Relaxed structures from a DFT study of the reaction SiH2Cl2* → SiHCl2* + H* on Si-terminated NbSi2(10-12) precovered with 7.8 CH3O per nm²

They can include metastable forms and reference structures, such as a clean host or a free molecule. Learned potentials proposed many of the starting structures, and made any amorphous part.

A slab (C12H36Nb27O12Si60), relaxed in rev-vdW-DF2 with the first 45 atoms held:
147
Lattice="14.3393 0 0 -4.658 10.7008 0 0 0 25" pbc="T T F"
Si 10.837 1.617 6
Si 6.56 2.243 6.037
Si -0.275 5.184 6
Si 9.787 5.81 6.037
Si 2.952 8.751 6
Si -1.325 9.377 6.037
Si 13.782 0.504 6.487
Si 2.67 4.071 6.487
Si 5.897 7.638 6.487
Nb 8.364 0.541 6.881
Si 4.105 1.081 6.863
Nb 11.592 4.108 6.881
Si 7.332 4.648 6.863
Nb 0.479 7.674 6.881
Si 10.559 8.215 6.863
Nb 0.284 2.986 7.313
Nb 3.511 6.553 7.313
Nb 6.738 10.12 7.313
Nb 1.702 0.082 7.744
Nb 4.929 3.648 7.744
Nb 8.156 7.215 7.744
Si 9.119 3.031 7.763
Si -1.993 6.598 7.763
Si 1.234 10.165 7.763
Si 12.238 1.901 8.138
Si 1.126 5.468 8.138
Si 4.353 9.035 8.138
Si 6.803 2.023 8.588
Si 2.526 2.649 8.626
Si 10.03 5.59 8.588
Si 5.753 6.216 8.626
Si -1.082 9.157 8.588
Si 8.981 9.783 8.626
Si 9.748 0.911 9.076
Si -1.364 4.478 9.076
Si 1.863 8.045 9.076
Nb 4.331 0.947 9.47
Si 0.071 1.487 9.451
Nb 7.558 4.514 9.47
Si 3.298 5.054 9.451
Nb 10.785 8.081 9.47
Si 6.525 8.621 9.451
Nb 10.589 3.393 9.901
Nb -0.523 6.96 9.901
Nb 2.704 10.526 9.901
Nb 12.015 0.488 10.313
Si 5.091 3.443 10.328
Nb 0.897 4.064 10.297
Si 8.304 6.97 10.283
Nb 4.131 7.634 10.319
Si -2.793 10.581 10.324
Si 8.216 2.289 10.713
Si 11.452 5.851 10.695
Si 0.338 9.421 10.701
Si 2.743 2.451 11.236
Si 12.809 3.053 11.25
Si 5.932 5.997 11.232
Si 1.7 6.617 11.259
Si 9.177 9.61 11.308
Si 4.935 10.177 11.254
Si 8.957 4.881 11.686
Si -2.169 8.494 11.728
Si 5.677 1.382 11.759
Nb 0.311 1.412 11.966
Nb 3.512 4.937 11.997
Nb 6.798 8.516 12.002
Si 10.405 1.889 12.118
Si -0.727 5.463 12.111
Si 2.54 9.003 12.101
Nb 9.77 7.329 12.315
Nb 3.341 0.228 12.411
Nb 6.601 3.793 12.45
Nb 7.963 0.834 12.868
Si 0.935 3.909 12.927
Nb 11.187 4.398 12.873
Nb 0.065 7.954 12.881
Si 12.085 0.342 12.957
Si 4.229 7.432 12.952
Si 7.433 6.264 13.11
Si -3.665 9.94 13.254
Si 4.248 2.889 13.359
Si 0.972 10.27 13.435
Si 8.856 3.181 13.504
Si -2.336 6.75 13.478
Si 13.454 1.969 14.109
Si 2.289 5.478 14.135
Si 5.466 9.154 14.086
O 3.49 1.598 14.243
O 5.591 3.207 14.463
O 12.494 3.381 14.491
O 4.542 10.553 14.513
O 1.388 6.926 14.55
O -1.357 7.553 14.647
O 6.495 0.404 14.656
O 9.832 3.955 14.73
O -3.801 9.607 14.904
H 2.623 8.518 15.123
H -0.805 5.028 15.229
H 8.519 9.151 15.228
H 1.828 2.277 15.304
H 5.155 5.088 15.257
H 9.633 7.755 15.27
H 10.425 1.264 15.441
H 8.536 5.437 15.441
C 2.728 1.668 15.458
H 6.872 6.953 15.528
C 9.531 8.83 15.529
C 5.574 4.118 15.563
C -1.452 4.216 15.598
C 1.915 7.804 15.572
H 2.412 0.649 15.722
C 9.525 0.668 15.662
O -0.459 1.492 15.656
O 2.688 4.934 15.676
O 5.943 8.818 15.661
H 8.681 1.345 15.837
C 9.328 4.758 15.798
H 6.612 4.256 15.899
C 6.212 0.571 16.04
C -1.546 7.835 16.028
H 1.075 8.347 16.023
H 11.982 4.633 16.055
H 5.161 0.311 16.242
H 10.151 5.364 16.205
C 6.269 7.568 16.226
H -1.456 8.92 16.193
H 6.379 1.623 16.315
H 3.349 2.106 16.256
H -0.899 3.629 16.342
H 2.443 7.226 16.345
H -2.548 7.511 16.347
H 12.393 0.213 16.378
H 4.963 3.712 16.386
H 9.695 0.027 16.537
H 5.355 7.002 16.479
H 8.926 4.104 16.592
H -0.789 7.297 16.622
H 9.636 8.941 16.622
H 2.212 10.623 16.642
C 12.982 1.093 16.681
H 1.383 3.788 16.818
C 1.818 4.801 16.789
H 0.989 5.529 16.766
H 12.277 1.901 16.954
H 6.852 7.742 17.145
H 13.578 0.835 17.571
H 2.401 4.962 17.711
